DFT-HSE06 gives substitutional Zr in diamond (C) (charge -1, spin 1/2, about D2d symmetry, nucleus: C with 4 C at 1.53 to 1.55 Å, 4.38 Å from the atom with the most spin, mean of 8 alike) an isotropic ¹³C hyperfine coupling a of 7.86 MHz, an axial ¹³C hyperfine coupling b (A∥ = a + 2b) of 0.25 MHz, a net spin on the atom (in its Voronoi cell) of 0.002 electrons and a net s spin on the atom (in its PAW sphere) of 0.001 electrons.